Computed values

Ga2O3 in the amorphous phase, Ga atom (bonded to 4 O; 3.21 Å from the defect) at an O vacancy with one H 2.1 Å away (charge -1; as H on metal; the missing O was bonded to 3 Ga; the metals nearest to the vacant site are Ga at 1.4 Å, Ga at 1.6 Å, Ga at 2.2 Å, Ga at 3.2 Å and Ga at 3.6 Å) by HSE06 on r2SCAN geometries (remark: such values missed their lab check; a learned potential made the glass; metals trap two of the electrons) -> nuclear quadrupole coupling constant C_Q of ⁷¹Ga 11.7 MHz
a-InGaO (In:Ga = 1:5), Ga atom (bonded to 6 O; 2.58 Å from the defect) at interstitial H (charge -1; as a hydroxyl; nearest metals Ga at 2.3 Å, Ga at 2.6 Å, In at 2.7 Å, Ga at 2.8 Å and Ga at 3.1 Å) by r²SCAN (remark: such values missed their lab check; a learned potential made the glass; metals trap two of the electrons, and in HSE06 such forms are almost never as stable as charge +1) -> nuclear quadrupole coupling constant C_Q of ⁷¹Ga -6.4 MHz, electric-field-gradient (EFG) asymmetry η 0.15
a-GaZnO (Ga:Zn = 5:1), Ga atom (bonded to 5 O; 2.74 Å from the defect) at an O vacancy holding one H (charge +1; as H on metal; the missing O was bonded to 3 Ga; nearest metals Ga at 1.7 Å, Ga at 2.7 Å, Ga at 2.8 Å, Ga at 3.1 Å and Ga at 3.4 Å) by HSE06 on r2SCAN geometries (remark: such values missed their lab check; a learned potential made the glass; the sign means little, as η is near 1) -> nuclear quadrupole coupling constant C_Q of ⁷¹Ga 32.4 MHz
a-GaZnO (Ga:Zn = 2:1), Ga atom (bonded to 6 O; to 4 O without the defect; 2.66 Å from the defect) at interstitial H (charge -1; as a hydroxyl; nearest metals Ga at 2.5 Å, Ga at 2.7 Å, Ga at 3.1 Å, Ga at 3.3 Å and Ga at 3.3 Å) by r²SCAN (remark: such values missed their lab check; a learned potential made the glass; metals trap two of the electrons; includes a lasting rearrangement of the glass) -> nuclear quadrupole coupling constant C_Q of ⁷¹Ga -21.2 MHz, electric-field-gradient (EFG) asymmetry η 0.54
amorphous 3:2:1 indium-gallium-zinc oxide, Ga atom (bonded to 4 O at 1.83 to 1.92 Å), pristine structure from quench run 8 by HSE06 on r2SCAN geometries (remark: such values missed their lab check; a learned potential made the glass) -> nuclear quadrupole coupling constant C_Q of ⁷¹Ga 19.7 MHz
amorphous InGaZnO4 of low density (4.75 g/cm³), Ga atom (bonded to 4 O; 1.68 Å from the defect) at an O vacancy (charge +2; the missing O was bonded to 2 Ga and 2 Zn; nearest metals Ga at 1.7 Å, Zn at 2.1 Å, Ga at 2.5 Å, Zn at 2.7 Å and Ga at 3.1 Å) by LAK on r2SCAN geometries (remark: such values missed their lab check; a learned potential made the glass; includes a lasting rearrangement of the glass) -> nuclear quadrupole coupling constant C_Q of ⁷¹Ga 15.9 MHz
amorphous 1:4:1 indium-gallium-zinc oxide, Ga atom (bonded to 4 O at 1.80 to 1.93 Å), pristine structure from quench run 7 by r²SCAN (remark: such values missed their lab check; a learned potential made the glass) -> nuclear quadrupole coupling constant C_Q of ⁷¹Ga -29.8 MHz, electric-field-gradient (EFG) asymmetry η 0.45